{"compound": "Mo2Ga2C", "space_group": "P63/mmc", "method": "r2SCAN", "ΔH_f [eV/atom]": -0.15}
{"compound": "tetragonal InSn₂Bi", "space_group": "I-42d", "method": "r2SCAN+rVV10", "ΔH_f [eV/atom]": 0.08}
{"compound": "orthorhombic CaPt₄Si₂", "space_group": "Pnma", "method": "r2SCAN", "ΔH_f [eV/atom]": -0.89}
{"compound": "tetragonal Zr₃TiO₈", "space_group": "I-42m", "method": "r2SCAN", "ΔH_f [eV/atom]": -3.62}